Computed values

The ($\mathrm{Si_{Al}}$ + $\mathrm{Zn_{Al}}$) complex in alpha-Al$_{2}$O$_{3}$ (in its lowest form at each charge) was studied in DD-r2SCAN (remark: not checked against measurements), where its relaxation volume in charge state 0 equals 1.8 Å3, its formation energy sensitivity to equibiaxial tensile strain in the (001) plane for the defect with charge 0, ∂E$_{form}$/∂ε equals -52 meV/% and its strain coefficient of the formation energy for uniaxial stress along [100], tension positive, charge state q = 0 equals -18 meV/%.
The ($\mathrm{C_{O}}$ + $\mathrm{Sr_{Zr}}$) complex in monoclinic ZrO$_{2}$ (P2$_{1}$/c, #14) (in its lowest form at each charge) was studied in HSE06 (remark: not checked against measurements), where its defect relaxation volume in charge state +2 at E$_{F}$ = E$_{VBM}$ equals 14.4 Å3, its relaxation volume ΔV$_{rel}$ of the +2 charge state, Fermi energy at the conduction band edge equals 13.3 Å3, its ∂E^f/∂ε$_{biax}$, (001) plane, tensile ε > 0, q = +2, E$_{F}$ = VBM equals -155 meV/% and its strain derivative of the defect formation energy under uniaxial tension along [100], charge state +2, Fermi level at the VBM equals -15 meV/%.
The ($\mathrm{B_{Al}}$ + $\mathrm{Hf_{Al}}$) complex in w-AlN (in its lowest form at each charge) was studied in HSE06 (remark: the spin is unsure; not checked against measurements), where its defect relaxation volume in charge state -1 at E$_{F}$ = E$_{VBM}$ equals 5.4 Å3, its relaxation volume ΔV$_{rel}$ of the -1 charge state, Fermi energy at the conduction band edge equals -1.6 Å3, its ∂E^f/∂ε$_{biax}$, (001) plane, tensile ε > 0, q = -1, E$_{F}$ = VBM equals -274 meV/%, its minimum ∂E$_{form}$/∂ε over orientations, uniaxial tension along [100] with lateral relaxation, charge state -1, Fermi level at E$_{v}$ equals -144 meV/% and its max. dE_f/dε over orientations (uniaxial stress ∥ [100], tensile ε > 0, q = -1, E$_{F}$ = E$_{VBM}$) equals -36 meV/%.
Within HSE06, $\mathrm{Nb_{Si}}$ in 4H-SiC (in its lowest form at each charge) (remark: not checked against measurements) is found to have a defect relaxation volume in charge state +1 at E$_{F}$ = E$_{VBM}$ of 6.9 Å3, a relaxation volume ΔV$_{rel}$ of the +1 charge state, Fermi energy at the conduction band edge of 7.3 Å3, a ∂E^f/∂ε$_{biax}$, (001) plane, tensile ε > 0, q = +1, E$_{F}$ = VBM of -261 meV/% and a strain derivative of the defect formation energy under uniaxial tension along [100], charge state +1, Fermi level at the VBM of -103 meV/%.